Simulation summary

Ca4N2HBr in R-3m | DD-r2SCANH | computed Eg: 3.8 eV